Computed values

r2SCAN+rVV10 predicts that the reaction Hf(NMe2)4 → C8H23HfN4* + H* (by C-H scission, with the H going to the surface's N; Hf(NMe2)4 = tetrakis(dimethylamido)hafnium) on TiN (100), bare (in-plane cell area 1.16 nm²) (remark: crowded by its periodic images) has a Bader charge of the reacting Ti atom at the transition state of 1.82 e, a Bader charge of the reacting N atom at the transition state of -1.72 e, a Bader charge of the reacting C atom at the transition state of -0.09 e and a Bader charge of the reacting H atom at the transition state of 0.36 e.